Calculated properties

(101) surface of α-cristobalite SiO2 with 4.9 Q³ silanols/nm², band of the antisymmetric Si-C stretch of CH3 bonded to Si (mixed with the motion of the slab's own bonds; rock of CH3 bonded to Si; 2 modes per cell) at the reacting site before the step O-SiMe3* + MoO2Cl2 → O-MoO2Cl* + SiMe3Cl (earlier: SiMe3(NMe2) binds at O-H and loses NMe2 as HNMe2), supercell cross-section 1.6 nm² | rev-vdW-DF2 (remark: not checked against measurements; less sure, as it couples to atoms that were held) | IR intensity per cell with the field normal to the surface 0.1 km/mol